Calculated properties

Task: estimate the HISS+SOC result for Y3Si2N3O4 (space group I-4m2).
Answer: computed energy band gap 3.39 eV

Task: estimate the DFT-PBEsol result for Zr2AuAg (space group P4mm).
Answer: computed energy band gap 0.00 eV